| formula | symmetry | case | functional | result |
|---|---|---|---|---|
| BeOs2Si (beryllium osmium silicide) | - | (110)-oriented film, about 8 Å thick (on the ordered crystal's own axes), with V for the outermost Be | PBEsol | N(E) within ~0.2 eV of EF 0.697 states/eV per atom |
| In2GaSb3 | Imm2 | (010) surface, 6.9 Å film | PBE | E_vac − E_VBM 4.49 eV |
| Ta3WMo3 | R3m | neutral Ta vacancy (site 1 of 3), 28-atom cell, from the pure elements | PBEsol | formation energy E_f 4.42 eV |
| Ga4Se3S | P3m1, no. 156 | H(i) (q = 0), 32-atom cell, from the pure elements | PET-MAD-S 1.6+D3(BJ) (machine-learned potential) | formation energy E_f 1.02 eV |